Compound	Symmetry	System	Theory	Remark	Closest fluorine–beryllium distance, charge state -3 [Å]	off-center displacement of F (charge state -3) [Å]
wurtzite BeO	P63mc	F on O's site	r2SCAN meta-GGA	this charge state isn't settled	1.52	1.12